Relaxed structures from a DFT study of these cases:
- the Σ7 (321)[-111] symmetric tilt grain boundary in fcc Cu; pulled along its normal at 0 K with the lateral lattice held, 50-site bicrystal 4.4 Å across at its narrowest with boundaries 12 Å apart
- a perfect crystal of fcc Cu; pulled normal to (321) at 0 K with the lateral lattice held and no shear, in its smallest cell

They can include metastable forms, forms that only their symmetry keeps from distorting, and reference structures, such as a clean host or a free molecule. Many lattices were held, and may come from another functional. Learned potentials proposed many of the starting structures, and made any amorphous part.

A periodic cell (50 Cu atoms), relaxed in r2SCAN with the lattice held, which leaves a tensile stress of 0.5 GPa along z:
50
Lattice="4.1371 3.8699 0 -2.0685 3.8699 0 0 0 24.4405" pbc="T T T"
Cu 3.166 2.968 0.672
Cu 1.242 4.434 1.06
Cu 1.238 1.705 1.672
Cu -0.827 3.094 1.846
Cu 3.313 4.552 2.517
Cu 1.262 5.952 3.023
Cu 1.23 3.451 3.429
Cu -0.824 4.785 3.961
Cu -0.815 2.33 4.397
Cu 3.307 3.722 4.909
Cu 1.247 5.096 5.387
Cu 1.245 2.606 5.831
Cu -0.82 3.975 6.333
Cu 3.312 5.372 6.822
Cu 1.248 6.771 7.287
Cu 1.251 4.259 7.775
Cu 1.245 1.766 8.207
Cu -0.815 3.139 8.733
Cu 3.298 4.569 9.273
Cu 1.265 5.963 9.626
Cu 1.246 3.364 10.154
Cu -0.823 4.785 10.545
Cu -0.715 2.381 11.404
Cu 3.27 3.667 11.699
Cu 1.284 5.095 11.823
Cu 0.964 0.906 12.891
Cu 0.819 3.31 13.279
Cu 0.823 6.038 13.892
Cu 2.888 4.65 14.066
Cu -1.252 3.191 14.736
Cu 0.799 1.791 15.242
Cu 0.831 4.292 15.649
Cu 2.885 2.958 16.181
Cu 2.876 5.414 16.617
Cu -1.247 4.022 17.128
Cu 0.814 2.647 17.607
Cu 0.816 5.137 18.051
Cu 2.88 3.768 18.553
Cu -1.251 2.371 19.042
Cu 0.812 0.973 19.507
Cu 0.81 3.484 19.995
Cu 0.816 5.977 20.427
Cu 2.875 4.604 20.954
Cu -1.237 3.174 21.493
Cu 0.796 1.78 21.846
Cu 0.815 4.378 22.373
Cu 2.884 2.957 22.765
Cu 2.775 5.362 23.624
Cu -1.209 4.077 23.92
Cu 0.775 2.65 24.044

A periodic cell (50 Cu atoms), relaxed in r2SCAN with the lattice held, which leaves a tensile stress of 6.2 GPa along z:
50
Lattice="4.1371 3.8699 0 -2.0685 3.8699 0 0 0 25.1737" pbc="T T T"
Cu 1.156 6.856 0.682
Cu 1.253 4.42 1.124
Cu 1.248 1.75 1.732
Cu -0.822 3.134 1.947
Cu 3.313 4.568 2.613
Cu 1.258 5.972 3.112
Cu 1.217 3.473 3.557
Cu -0.842 4.822 4.083
Cu -0.841 2.354 4.542
Cu 3.28 3.744 5.06
Cu 1.213 5.125 5.546
Cu 1.205 2.634 6.013
Cu -0.865 4.009 6.515
Cu 3.263 5.403 7.018
Cu 1.193 6.796 7.502
Cu 1.191 4.294 7.991
Cu 1.179 1.798 8.451
Cu -0.891 3.178 8.97
Cu 3.22 4.599 9.521
Cu 1.184 5.99 9.915
Cu 1.156 3.41 10.415
Cu -0.936 4.815 10.854
Cu -0.794 2.421 11.749
Cu 3.169 3.705 12.033
Cu 1.155 5.11 12.158
Cu 0.902 0.885 13.269
Cu 0.806 3.321 13.712
Cu 0.81 5.99 14.318
Cu 2.881 4.607 14.536
Cu -1.256 3.173 15.201
Cu 0.799 1.769 15.699
Cu 0.84 4.268 16.145
Cu 2.899 2.919 16.671
Cu 2.898 5.387 17.13
Cu -1.223 3.997 17.648
Cu 0.844 2.616 18.134
Cu 0.852 5.106 18.601
Cu 2.922 3.731 19.103
Cu -1.205 2.337 19.607
Cu 0.866 0.943 20.091
Cu 0.868 3.446 20.579
Cu 0.88 5.942 21.039
Cu 2.95 4.561 21.559
Cu -1.162 3.14 22.11
Cu 0.875 1.749 22.503
Cu 0.902 4.328 23.003
Cu 2.994 2.923 23.442
Cu 2.852 5.319 24.333
Cu -1.112 4.035 24.621
Cu 0.901 2.63 24.746

A periodic cell (50 Cu atoms), relaxed in r2SCAN with the lattice held, which leaves a tensile stress of 10.5 GPa along z:
50
Lattice="4.1371 3.8699 0 -2.0685 3.8699 0 0 0 25.9069" pbc="T T T"
Cu 1.221 6.883 0.694
Cu 1.262 4.415 1.184
Cu 1.26 1.809 1.786
Cu -0.82 3.19 2.076
Cu 3.313 4.598 2.708
Cu 1.253 6.001 3.203
Cu 1.209 3.507 3.683
Cu -0.858 4.867 4.206
Cu -0.865 2.387 4.688
Cu 3.255 3.775 5.213
Cu 1.181 5.159 5.708
Cu 1.168 2.668 6.194
Cu -0.908 4.046 6.7
Cu 3.216 5.436 7.216
Cu 1.137 6.823 7.719
Cu 1.131 4.329 8.213
Cu 1.115 1.831 8.696
Cu -0.965 3.214 9.207
Cu 3.147 4.627 9.766
Cu 1.105 6.015 10.206
Cu 1.07 3.451 10.684
Cu 1.028 0.97 11.163
Cu -0.868 2.459 12.092
Cu 3.083 3.744 12.359
Cu 1.037 5.126 12.493
Cu 0.844 0.866 13.646
Cu 0.802 3.334 14.135
Cu 0.804 5.941 14.736
Cu 2.884 4.56 15.025
Cu -1.25 3.152 15.657
Cu 0.81 1.749 16.152
Cu 0.853 4.244 16.631
Cu 2.92 2.885 17.154
Cu 2.926 5.365 17.637
Cu -1.193 3.977 18.161
Cu 0.881 2.593 18.656
Cu 0.894 5.084 19.142
Cu 2.971 3.706 19.649
Cu -1.153 2.316 20.164
Cu 0.926 0.928 20.667
Cu 0.933 3.423 21.162
Cu 0.95 5.92 21.646
Cu 3.029 4.536 22.157
Cu -1.081 3.123 22.714
Cu 0.961 1.734 23.156
Cu 0.996 4.297 23.635
Cu 3.108 2.909 24.115
Cu 2.933 5.288 25.048
Cu -1.016 4.003 25.312
Cu 1.03 2.622 25.445

A periodic cell (50 Cu atoms), relaxed in r2SCAN with the lattice held, which leaves a tensile stress of 13.8 GPa along z:
50
Lattice="4.1371 3.8699 0 -2.0685 3.8699 0 0 0 26.6401" pbc="T T T"
Cu 1.278 6.923 0.71
Cu 1.274 4.427 1.251
Cu 1.273 1.872 1.84
Cu -0.816 3.251 2.215
Cu 3.316 4.639 2.805
Cu 1.25 6.035 3.296
Cu 1.208 3.544 3.808
Cu -0.867 4.912 4.33
Cu -0.882 2.421 4.836
Cu 3.238 3.804 5.362
Cu 1.16 5.187 5.868
Cu 1.143 2.694 6.372
Cu -0.937 4.072 6.883
Cu 3.185 5.456 7.409
Cu 3.168 2.965 7.925
Cu 1.09 4.345 8.431
Cu 1.075 1.846 8.94
Cu -1.014 3.228 9.435
Cu 3.099 4.628 9.993
Cu 1.055 6.016 10.497
Cu 1.01 3.468 10.95
Cu 0.956 0.97 11.466
Cu -0.911 2.475 12.447
Cu 3.031 3.756 12.647
Cu 0.952 5.112 12.837
Cu 0.791 0.831 14.03
Cu 0.796 3.326 14.569
Cu 0.795 5.88 15.16
Cu 2.884 4.501 15.534
Cu -1.248 3.114 16.124
Cu 0.818 1.717 16.615
Cu 0.86 4.208 17.127
Cu 2.935 2.84 17.649
Cu 2.949 5.331 18.154
Cu -1.17 3.948 18.68
Cu 0.908 2.565 19.187
Cu 0.924 5.058 19.691
Cu 3.004 3.68 20.202
Cu -1.118 2.297 20.727
Cu 0.968 0.917 21.244
Cu 0.977 3.407 21.751
Cu 0.993 5.906 22.259
Cu 3.082 4.524 22.754
Cu -1.032 3.123 23.312
Cu 1.012 1.736 23.818
Cu 1.059 4.284 24.269
Cu 1.112 6.782 24.786
Cu 2.98 5.278 25.764
Cu -0.962 3.997 25.967
Cu 1.117 2.641 26.157

A periodic cell (50 Cu atoms), relaxed in r2SCAN with the lattice held, which leaves a tensile stress of 16.0 GPa along z:
50
Lattice="4.1371 3.8699 0 -2.0685 3.8699 0 0 0 27.3733" pbc="T T T"
Cu 1.345 6.959 0.71
Cu 1.352 4.454 1.346
Cu 1.354 1.944 1.931
Cu -0.75 3.306 2.363
Cu 3.389 4.679 2.918
Cu 1.317 6.072 3.411
Cu 1.277 3.584 3.949
Cu -0.804 4.954 4.471
Cu -0.824 2.453 4.991
Cu 3.296 3.832 5.521
Cu 1.215 5.212 6.036
Cu 1.197 2.715 6.553
Cu -0.885 4.092 7.07
Cu 3.236 5.467 7.604
Cu 1.145 6.839 8.127
Cu 1.135 4.351 8.647
Cu 1.121 1.852 9.175
Cu -0.977 3.227 9.655
Cu 3.144 4.614 10.212
Cu 1.091 5.994 10.779
Cu 1.032 3.476 11.207
Cu 0.99 0.977 11.754
Cu -0.868 2.492 12.791
Cu 3.068 3.766 12.812
Cu 0.949 5.078 13.212
Cu 0.73 0.799 14.399
Cu 0.72 3.299 15.036
Cu 0.721 5.81 15.619
Cu 2.824 4.447 16.054
Cu -1.315 3.074 16.608
Cu 0.758 1.681 17.1
Cu 0.798 4.168 17.639
Cu 2.879 2.798 18.16
Cu 2.899 5.298 18.681
Cu -1.221 3.92 19.21
Cu 0.86 2.539 19.726
Cu 0.879 5.036 20.242
Cu 2.961 3.659 20.761
Cu -1.16 2.282 21.294
Cu 0.931 0.909 21.817
Cu 0.941 3.397 22.335
Cu 0.955 5.896 22.863
Cu 3.054 4.522 23.346
Cu -1.067 3.133 23.903
Cu 0.985 1.754 24.468
Cu 1.045 4.272 24.893
Cu 1.087 6.77 25.44
Cu 2.968 5.269 26.424
Cu -0.985 3.985 26.503
Cu 1.131 2.672 26.899

A periodic cell (50 Cu atoms), relaxed in r2SCAN with the lattice held, which leaves a tensile stress of 16.4 GPa along z:
50
Lattice="4.1371 3.8699 0 -2.0685 3.8699 0 0 0 27.7399" pbc="T T T"
Cu 1.308 6.98 0.822
Cu 1.258 4.401 1.487
Cu 1.29 1.931 1.99
Cu -0.812 3.298 2.525
Cu 3.332 4.663 3.035
Cu 1.253 6.047 3.515
Cu 1.227 3.56 4.079
Cu -0.857 4.938 4.595
Cu -0.88 2.429 5.119
Cu 3.246 3.804 5.651
Cu 1.167 5.185 6.166
Cu 1.148 2.685 6.689
Cu -0.93 4.063 7.204
Cu 3.192 5.435 7.741
Cu 1.101 6.803 8.266
Cu 1.093 4.318 8.791
Cu 1.078 1.82 9.329
Cu -1.016 3.195 9.794
Cu 3.11 4.574 10.354
Cu 1.05 5.958 10.93
Cu 1 3.447 11.369
Cu 0.962 0.945 11.925
Cu 3.065 3.752 12.964
Cu -0.829 2.502 13.098
Cu 0.932 5.052 13.388
Cu 0.721 0.808 14.6
Cu 0.719 3.313 15.262
Cu 0.732 5.82 15.824
Cu 2.835 4.46 16.29
Cu -1.303 3.09 16.84
Cu 0.778 1.7 17.327
Cu 0.817 4.189 17.871
Cu 2.902 2.816 18.395
Cu 2.926 5.318 18.92
Cu -1.192 3.942 19.449
Cu 0.894 2.562 19.966
Cu 0.915 5.058 20.486
Cu 3.002 3.683 21.013
Cu -1.116 2.305 21.541
Cu 0.976 0.93 22.072
Cu 0.99 3.422 22.583
Cu 1.01 5.917 23.113
Cu 3.104 4.545 23.622
Cu -1.013 3.163 24.166
Cu 1.089 1.789 24.708
Cu 1.102 4.278 25.179
Cu 1.13 6.78 25.747
Cu 3.202 5.391 26.235
Cu -0.94 4.009 26.793
Cu 1.194 2.685 27.252

A periodic cell (50 Cu atoms), relaxed in PBEsol with the lattice held, which leaves a tensile stress of 0.6 GPa along z:
50
Lattice="4.1214 3.8552 0 -2.0607 3.8552 0 0 0 24.3478" pbc="T T T"
Cu 3.146 2.959 0.661
Cu 1.216 4.416 1.042
Cu 1.215 1.695 1.658
Cu -0.837 3.078 1.829
Cu 3.281 4.535 2.495
Cu 1.24 5.929 3.002
Cu 1.207 3.437 3.407
Cu -0.839 4.766 3.939
Cu -0.829 2.32 4.372
Cu 3.278 3.707 4.88
Cu 1.225 5.075 5.358
Cu 1.223 2.595 5.802
Cu -0.833 3.959 6.302
Cu 3.282 5.35 6.788
Cu 1.227 6.743 7.25
Cu 1.23 4.24 7.74
Cu 1.223 1.758 8.17
Cu -0.827 3.126 8.695
Cu 3.267 4.551 9.233
Cu 1.243 5.942 9.578
Cu 1.226 3.347 10.115
Cu -0.837 4.765 10.495
Cu -0.721 2.373 11.383
Cu 3.247 3.655 11.651
Cu 1.264 5.079 11.764
Cu -1.087 4.746 12.835
Cu 0.842 3.289 13.213
Cu 0.843 6.012 13.834
Cu 2.896 4.628 14.005
Cu -1.222 3.172 14.669
Cu 0.82 1.778 15.175
Cu 0.852 4.269 15.58
Cu 2.899 2.941 16.113
Cu 2.889 5.387 16.546
Cu -1.218 4.001 17.054
Cu 0.835 2.631 17.533
Cu 0.838 5.111 17.975
Cu 2.894 3.747 18.475
Cu -1.221 2.356 18.962
Cu 0.834 0.963 19.423
Cu 0.832 3.467 19.915
Cu 0.839 5.949 20.343
Cu 2.889 4.582 20.868
Cu -1.205 3.155 21.407
Cu 0.819 1.765 21.751
Cu 0.837 4.363 22.29
Cu 2.899 2.946 22.668
Cu 2.78 5.334 23.567
Cu -1.187 4.052 23.824
Cu 0.796 2.629 23.935

A periodic cell (50 Cu atoms), relaxed in PBEsol with the lattice held, which leaves a tensile stress of 6.4 GPa along z:
50
Lattice="4.1214 3.8552 0 -2.0607 3.8552 0 0 0 25.0782" pbc="T T T"
Cu 3.188 2.986 0.676
Cu 1.185 4.403 1.096
Cu 1.183 1.749 1.711
Cu -0.871 3.13 1.951
Cu 3.237 4.56 2.589
Cu 1.191 5.954 3.089
Cu 1.155 3.466 3.534
Cu -0.899 4.811 4.057
Cu -0.898 2.351 4.516
Cu 3.208 3.736 5.03
Cu 1.148 5.111 5.518
Cu 1.14 2.63 5.982
Cu -0.923 4 6.482
Cu 3.188 5.388 6.985
Cu 1.126 6.777 7.463
Cu 1.124 4.282 7.957
Cu 1.109 1.795 8.413
Cu -0.949 3.172 8.928
Cu 3.144 4.591 9.487
Cu 1.117 5.977 9.857
Cu 1.093 3.391 10.379
Cu -0.991 4.792 10.805
Cu -0.814 2.423 11.786
Cu 3.121 3.704 11.997
Cu 1.108 5.106 12.079
Cu 0.919 0.87 13.214
Cu 0.861 3.308 13.635
Cu 0.863 5.962 14.25
Cu 2.917 4.582 14.492
Cu -1.191 3.153 15.129
Cu 0.855 1.758 15.627
Cu 0.891 4.246 16.073
Cu 2.946 2.901 16.596
Cu 2.945 5.361 17.056
Cu -1.161 3.977 17.57
Cu 0.899 2.602 18.056
Cu 0.908 5.083 18.522
Cu 2.97 3.712 19.021
Cu -1.141 2.325 19.523
Cu 0.921 0.936 20.002
Cu 0.923 3.431 20.497
Cu 0.938 5.918 20.953
Cu 2.996 4.541 21.467
Cu -1.097 3.122 22.026
Cu 0.931 1.735 22.396
Cu 0.954 4.322 22.919
Cu 3.039 2.922 23.345
Cu 2.86 5.289 24.331
Cu -1.076 4.009 24.536
Cu 0.939 2.607 24.617

A periodic cell (50 Cu atoms), relaxed in PBEsol with the lattice held, which leaves a tensile stress of 10.9 GPa along z:
50
Lattice="4.1214 3.8552 0 -2.0607 3.8552 0 0 0 25.8087" pbc="T T T"
Cu 1.157 6.83 0.695
Cu 1.139 4.358 1.16
Cu 1.125 1.771 1.726
Cu -0.925 3.154 2.084
Cu 3.174 4.559 2.674
Cu 1.117 5.948 3.171
Cu 1.087 3.461 3.65
Cu -0.977 4.822 4.163
Cu -0.985 2.35 4.652
Cu 3.12 3.733 5.171
Cu 1.054 5.109 5.668
Cu 1.041 2.628 6.153
Cu -1.026 4.003 6.653
Cu 3.082 5.385 7.17
Cu 3.073 2.913 7.664
Cu 1.008 4.277 8.17
Cu 0.984 1.789 8.651
Cu -1.078 3.174 9.149
Cu 3.019 4.58 9.727
Cu 0.979 5.964 10.118
Cu 0.956 3.382 10.65
Cu 0.924 0.908 11.117
Cu -0.862 2.45 12.295
Cu 3.036 3.723 12.353
Cu 0.99 5.106 12.375
Cu 0.893 0.876 13.599
Cu 0.91 3.348 14.064
Cu 0.924 5.936 14.63
Cu 2.974 4.552 14.986
Cu -1.125 3.146 15.578
Cu 0.932 1.758 16.074
Cu 0.963 4.244 16.553
Cu 3.026 2.883 17.067
Cu 3.034 5.355 17.556
Cu -1.071 3.973 18.074
Cu 0.995 2.596 18.572
Cu 1.007 5.077 19.057
Cu 3.075 3.702 19.557
Cu -1.033 2.32 20.073
Cu -1.024 4.793 20.568
Cu 1.04 3.429 21.074
Cu 1.064 5.917 21.554
Cu 3.126 4.533 22.053
Cu -0.971 3.127 22.631
Cu 1.07 1.743 23.022
Cu 1.092 4.324 23.554
Cu 1.124 6.799 24.021
Cu 2.91 5.257 25.197
Cu 1.059 2.601 25.28
Cu -0.987 3.984 25.257

A periodic cell (50 Cu atoms), relaxed in PBEsol with the lattice held, which leaves a tensile stress of 14.4 GPa along z:
50
Lattice="4.1214 3.8552 0 -2.0607 3.8552 0 0 0 26.5391" pbc="T T T"
Cu 1.207 6.845 0.714
Cu 1.165 4.355 1.222
Cu 1.144 1.797 1.761
Cu -0.91 3.178 2.193
Cu 3.192 4.567 2.769
Cu 1.126 5.951 3.259
Cu 1.098 3.464 3.763
Cu -0.969 4.832 4.281
Cu -0.984 2.351 4.791
Cu 3.121 3.728 5.315
Cu 1.051 5.103 5.824
Cu 1.036 2.619 6.325
Cu -1.035 3.993 6.833
Cu 3.072 5.37 7.358
Cu 3.056 2.889 7.87
Cu 0.988 4.259 8.384
Cu 0.964 1.771 8.889
Cu -1.106 3.152 9.379
Cu 2.994 4.543 9.949
Cu 0.947 5.927 10.406
Cu 0.919 3.371 10.917
Cu 0.869 0.879 11.423
Cu -0.88 2.447 12.65
Cu 2.994 3.705 12.682
Cu 0.925 5.072 12.719
Cu 0.838 0.852 13.979
Cu 0.878 3.342 14.488
Cu 0.898 5.901 15.032
Cu 2.955 4.521 15.46
Cu -1.148 3.132 16.037
Cu 0.918 1.748 16.527
Cu 0.947 4.235 17.032
Cu 3.015 2.868 17.55
Cu 3.031 5.35 18.059
Cu -1.074 3.973 18.585
Cu 0.996 2.598 19.092
Cu 1.012 5.082 19.594
Cu 3.083 3.708 20.103
Cu -1.023 2.332 20.628
Cu -1.006 4.813 21.139
Cu 1.062 3.444 21.655
Cu 1.087 5.932 22.16
Cu 3.156 4.55 22.649
Cu -0.943 3.16 23.22
Cu 1.105 1.777 23.674
Cu 1.133 4.334 24.191
Cu 1.183 6.826 24.697
Cu 2.928 5.254 25.942
Cu 1.123 2.629 25.987
Cu -0.946 3.996 25.962

A periodic cell (50 Cu atoms), relaxed in PBEsol with the lattice held, which leaves a tensile stress of 17.1 GPa along z:
50
Lattice="4.1214 3.8552 0 -2.0607 3.8552 0 0 0 27.2695" pbc="T T T"
Cu 1.266 6.883 0.732
Cu 1.207 4.375 1.282
Cu 1.182 1.837 1.803
Cu -0.879 3.216 2.305
Cu 3.226 4.591 2.868
Cu 1.15 5.968 3.349
Cu 1.125 3.482 3.879
Cu -0.948 4.852 4.406
Cu -0.97 2.362 4.93
Cu 3.134 3.733 5.463
Cu 1.06 5.105 5.981
Cu 1.041 2.618 6.497
Cu -1.032 3.99 7.017
Cu 3.072 5.361 7.549
Cu 3.048 2.87 8.073
Cu 0.976 4.244 8.601
Cu 0.955 1.756 9.131
Cu -1.125 3.131 9.608
Cu 2.976 4.507 10.168
Cu 0.925 5.891 10.698
Cu 0.89 3.353 11.191
Cu 0.822 0.843 11.73
Cu -0.885 2.439 13.019
Cu 2.965 3.677 13.025
Cu 0.871 5.025 13.067
Cu 0.793 0.823 14.371
Cu 0.851 3.33 14.919
Cu 0.877 5.868 15.436
Cu 2.937 4.488 15.94
Cu -1.169 3.113 16.504
Cu 0.908 1.736 16.985
Cu 0.933 4.223 17.513
Cu 3.004 2.851 18.042
Cu 3.027 5.341 18.566
Cu -1.078 3.97 19.097
Cu 0.995 2.597 19.616
Cu 1.014 5.085 20.132
Cu 3.088 3.713 20.651
Cu -1.017 2.342 21.184
Cu -0.993 4.832 21.708
Cu 1.078 3.459 22.236
Cu 1.098 5.946 22.765
Cu 3.18 4.571 23.242
Cu -0.923 3.195 23.805
Cu 1.127 1.81 24.333
Cu 1.163 4.348 24.823
Cu 1.227 6.855 25.361
Cu -0.913 4.024 26.639
Cu 2.939 5.263 26.643
Cu 1.183 2.677 26.703

A periodic cell (50 Cu atoms), relaxed in PBEsol with the lattice held, which leaves a tensile stress of 18.1 GPa along z:
50
Lattice="4.1214 3.8552 0 -2.0607 3.8552 0 0 0 28" pbc="T T T"
Cu 1.378 6.936 0.692
Cu 1.409 4.451 1.413
Cu 1.397 1.956 1.976
Cu -0.705 3.3 2.457
Cu 3.422 4.662 3.01
Cu 1.349 6.041 3.505
Cu 1.311 3.559 4.049
Cu -0.765 4.925 4.577
Cu -0.789 2.429 5.111
Cu 3.313 3.796 5.645
Cu 1.238 5.166 6.168
Cu 1.215 2.674 6.695
Cu -0.86 4.044 7.222
Cu 3.244 5.407 7.763
Cu 1.153 6.767 8.285
Cu 1.141 4.288 8.821
Cu 1.129 1.798 9.373
Cu -0.969 3.161 9.835
Cu 3.138 4.529 10.393
Cu 1.092 5.909 11.009
Cu 1.023 3.411 11.426
Cu -1.08 4.771 11.985
Cu 3.058 3.708 13.013
Cu -0.822 2.462 13.147
Cu 0.917 4.986 13.502
Cu 0.679 0.758 14.696
Cu 0.653 3.246 15.406
Cu 0.665 5.743 15.97
Cu 2.766 4.398 16.446
Cu -1.361 3.035 17.002
Cu 0.711 1.656 17.497
Cu 0.749 4.138 18.041
Cu 2.824 2.772 18.568
Cu 2.848 5.269 19.102
Cu -1.255 3.901 19.637
Cu 0.82 2.531 20.16
Cu 0.843 5.024 20.686
Cu 2.916 3.654 21.212
Cu -1.188 2.29 21.755
Cu 0.903 0.931 22.275
Cu 0.914 3.409 22.811
Cu 0.926 5.899 23.365
Cu 3.024 4.537 23.826
Cu -1.084 3.17 24.384
Cu 0.963 1.79 25
Cu 1.031 4.286 25.418
Cu 1.07 6.78 25.978
Cu -1.008 3.986 26.996
Cu 2.868 5.23 27.151
Cu 1.135 2.713 27.5

A periodic cell (50 Cu atoms), relaxed in PBEsol with the lattice held, which leaves a tensile stress of 18.4 GPa along z:
50
Lattice="4.1214 3.8552 0 -2.0607 3.8552 0 0 0 28.3652" pbc="T T T"
Cu 1.384 6.929 0.669
Cu 1.467 4.468 1.477
Cu 1.457 1.988 2.043
Cu -0.648 3.326 2.549
Cu 3.478 4.684 3.087
Cu 1.403 6.059 3.581
Cu 1.369 3.58 4.132
Cu -0.712 4.946 4.661
Cu -0.737 2.447 5.195
Cu 3.366 3.812 5.734
Cu 1.291 5.182 6.258
Cu 1.266 2.687 6.786
Cu -0.807 4.059 7.317
Cu -0.824 1.565 7.862
Cu 1.202 6.777 8.379
Cu 1.191 4.299 8.921
Cu 1.182 1.81 9.487
Cu -0.921 3.169 9.938
Cu 3.189 4.531 10.491
Cu 1.142 5.915 11.138
Cu 1.066 3.427 11.54
Cu -1.029 4.791 12.108
Cu 3.106 3.74 13.088
Cu -0.767 2.498 13.309
Cu 0.935 4.96 13.685
Cu 0.67 0.772 14.853
Cu 0.587 3.233 15.658
Cu 0.598 5.712 16.226
Cu 2.703 4.375 16.729
Cu -1.423 3.017 17.269
Cu 0.651 1.642 17.763
Cu 0.687 4.121 18.312
Cu 2.766 2.754 18.841
Cu 2.791 5.253 19.378
Cu -1.31 3.888 19.913
Cu 0.765 2.518 20.439
Cu 0.788 5.012 20.969
Cu 2.862 3.642 21.496
Cu 2.878 6.136 22.041
Cu 0.851 0.922 22.56
Cu 0.865 3.4 23.103
Cu 0.875 5.89 23.666
Cu 2.977 4.53 24.12
Cu -1.133 3.167 24.674
Cu 0.915 1.786 25.313
Cu 0.988 4.272 25.72
Cu 3.083 2.908 26.287
Cu -1.054 3.962 27.268
Cu 2.813 5.2 27.491
Cu 1.12 2.744 27.866

A periodic cell (50 Cu atoms), relaxed in RPBE with the lattice held, which leaves a tensile stress of 0.4 GPa along z:
50
Lattice="4.2494 3.9749 0 -2.1247 3.9749 0 0 0 25.1039" pbc="T T T"
Cu 3.245 3.045 0.687
Cu 1.259 4.547 1.083
Cu 1.261 1.748 1.719
Cu -0.86 3.174 1.894
Cu 3.39 4.671 2.583
Cu 1.285 6.109 3.098
Cu 1.251 3.541 3.522
Cu -0.86 4.912 4.068
Cu -0.849 2.389 4.515
Cu 3.385 3.817 5.039
Cu 1.268 5.23 5.528
Cu 1.266 2.673 5.989
Cu -0.854 4.08 6.5
Cu 3.389 5.514 7.003
Cu 1.271 6.949 7.479
Cu 1.273 4.37 7.981
Cu 1.266 1.81 8.428
Cu -0.848 3.22 8.964
Cu 3.374 4.688 9.518
Cu 1.285 6.123 9.879
Cu 1.269 3.45 10.426
Cu -0.857 4.908 10.824
Cu -0.737 2.444 11.736
Cu 3.355 3.766 12.012
Cu 1.308 5.231 12.132
Cu -1.121 4.898 13.239
Cu 0.867 3.397 13.641
Cu 0.864 6.19 14.27
Cu 2.985 4.766 14.446
Cu -1.267 3.269 15.134
Cu 0.838 1.831 15.65
Cu 0.871 4.399 16.075
Cu 2.981 3.027 16.619
Cu 2.971 5.552 17.065
Cu -1.265 4.124 17.59
Cu 0.852 2.71 18.08
Cu 0.854 5.267 18.54
Cu 2.974 3.86 19.052
Cu -1.27 2.427 19.554
Cu 0.849 0.992 20.032
Cu 0.846 3.57 20.532
Cu 0.853 6.131 20.98
Cu 2.966 4.721 21.516
Cu -1.259 3.255 22.069
Cu 0.831 1.821 22.431
Cu 0.848 4.489 22.977
Cu 2.975 3.032 23.376
Cu 2.859 5.5 24.273
Cu -1.233 4.175 24.564
Cu 0.813 2.708 24.688

A periodic cell (50 Cu atoms), relaxed in RPBE with the lattice held, which leaves a tensile stress of 4.7 GPa along z:
50
Lattice="4.2494 3.9749 0 -2.1247 3.9749 0 0 0 25.857" pbc="T T T"
Cu 3.284 3.079 0.7
Cu 1.213 4.533 1.139
Cu 1.216 1.809 1.77
Cu -0.905 3.233 2.024
Cu 3.333 4.703 2.678
Cu 1.224 6.14 3.185
Cu 1.186 3.576 3.65
Cu -0.933 4.965 4.188
Cu -0.932 2.426 4.661
Cu 3.302 3.852 5.191
Cu 1.179 5.271 5.689
Cu 1.17 2.714 6.173
Cu -0.956 4.126 6.683
Cu 3.283 5.556 7.202
Cu 1.157 6.986 7.697
Cu 1.156 4.415 8.204
Cu 1.139 1.851 8.677
Cu -0.982 3.271 9.202
Cu 3.24 4.732 9.778
Cu 1.146 6.162 10.164
Cu 1.126 3.499 10.696
Cu -1.023 4.939 11.142
Cu -0.838 2.499 12.154
Cu 3.226 3.821 12.368
Cu 1.141 5.261 12.451
Cu -1.166 4.866 13.628
Cu 0.906 3.412 14.068
Cu 0.903 6.134 14.698
Cu 3.024 4.71 14.954
Cu -1.214 3.241 15.606
Cu 0.895 1.804 16.114
Cu 0.933 4.367 16.579
Cu 3.052 2.978 17.116
Cu 3.05 5.518 17.59
Cu -1.183 4.091 18.119
Cu 0.94 2.672 18.618
Cu 0.948 5.23 19.102
Cu 3.074 3.817 19.612
Cu -1.165 2.387 20.131
Cu 0.961 0.957 20.626
Cu 0.962 3.528 21.132
Cu 0.978 6.093 21.606
Cu 3.099 4.673 22.131
Cu -1.123 3.212 22.707
Cu 0.971 1.782 23.093
Cu 0.991 4.444 23.624
Cu 3.14 3.004 24.07
Cu 2.957 5.445 25.077
Cu -1.108 4.122 25.296
Cu 0.977 2.682 25.381

A periodic cell (50 Cu atoms), relaxed in RPBE with the lattice held, which leaves a tensile stress of 8.0 GPa along z:
50
Lattice="4.2494 3.9749 0 -2.1247 3.9749 0 0 0 26.6102" pbc="T T T"
Cu 1.222 7.069 0.713
Cu 1.229 4.52 1.202
Cu 1.229 1.856 1.814
Cu -0.899 3.278 2.149
Cu 3.339 4.721 2.771
Cu 1.224 6.156 3.275
Cu 1.186 3.595 3.775
Cu -0.939 4.995 4.306
Cu -0.946 2.443 4.806
Cu 3.287 3.866 5.342
Cu 1.158 5.286 5.851
Cu 1.146 2.727 6.354
Cu -0.985 4.142 6.867
Cu 3.251 5.567 7.398
Cu 1.118 6.989 7.914
Cu 1.114 4.425 8.426
Cu 1.093 1.859 8.926
Cu -1.036 3.281 9.439
Cu 3.188 4.729 10.02
Cu 1.088 6.156 10.458
Cu 1.06 3.515 10.97
Cu 1.017 0.96 11.46
Cu -0.881 2.518 12.529
Cu 3.16 3.836 12.705
Cu 1.047 5.255 12.797
Cu 0.904 0.872 14.018
Cu 0.896 3.42 14.507
Cu 0.896 6.084 15.119
Cu 3.025 4.663 15.453
Cu -1.214 3.219 16.077
Cu 0.901 1.785 16.58
Cu 0.94 4.346 17.08
Cu 3.065 2.946 17.611
Cu 3.071 5.497 18.111
Cu -1.162 4.074 18.647
Cu 0.967 2.655 19.156
Cu 0.979 5.214 19.659
Cu 3.11 3.798 20.173
Cu -1.126 2.373 20.703
Cu 1.007 0.951 21.219
Cu 1.012 3.515 21.732
Cu 1.032 6.081 22.231
Cu 3.161 4.659 22.744
Cu -1.063 3.211 23.325
Cu 1.037 1.784 23.763
Cu 1.065 4.426 24.275
Cu 1.108 6.98 24.764
Cu 3.007 5.423 25.833
Cu -1.034 4.105 26.01
Cu 1.079 2.685 26.102
